Simulation summary

Formula	Symmetry	Case	Functional	Remark	Result
Ga3AlN2As2(010) slab	Cm, #8	t_film = 7.1 Å	r2SCAN+SOC	-	calculated band gap 1.05 eV
Cr2Co3Ni3S8	F222	-	PBEsol	-	V/N 16.5 Å³/atom
Ga5AlP6	Pmm2	N substituting for P (site 1 of 4), 1 in 12	LDA	doubtful: it includes the strain energy of another functional's geometry	substitution energy E_sub -0.33 eV
Ba4PdAu(001) slab	C2/c, #15	t_film = 9.5 Å	SevenNet-l3i5 (machine-learned potential)	-	E_surf 0.12 J m-2